AgAlSnS$_{4}$ in #82 (+1.6% (001) biaxial strain, out-of-plane dimension fixed) was studied in r²SCAN (remark: without LO-TO splitting), where its highest Γ-point phonon frequency equals 440 cm⁻¹.
W$_{2}$Se$_{2}$STe in #8 was studied in r2SCAN+rVV10, where its density equals 8.882 g/cm³, its average nearest-neighbor distance ⟨d$_{NN}$⟩ equals 2.520 Å, its lattice parameter a equals 27.39 Å, its lattice parameter b equals 3.320 Å, its c equals 5.732 Å and its ∠(a, c) of the conventional cell equals 100.5 degrees.
BaCdTiSe$_{4}$ in #125 (at the lattice parameters of BaZnTiSe$_{4}$) was studied in r²SCAN, where its frequency of the lowest Γ-point optical mode (negative values denote imaginary frequencies) equals 14.61 cm⁻¹, its mean clamped-ion dielectric constant equals 5.669, its long-wavelength refractive index n$_{∞}$ averaged over polarisation directions equals 2.381 and its linear birefringence (e-ray index minus o-ray index) equals -0.004.
W$_{3}$Mo$_{5}$ in #229 was studied in PBEsol, where its formation energy from the elements equals 0.0 eV atom⁻¹.